Simulation summary

| compound | space group | method | result |
|---|---|---|---|
| Ti2NbBi | P42/mmc | DFT-r2SCAN | ρ 8.74 g cm⁻³; energy of cohesion 4.63 eV/atom; DOS at the Fermi level 0.75 per eV per atom |
| RbNa2NbO4 | I-42m | DFT-r2SCAN | average volume per atom 17 A^3/atom |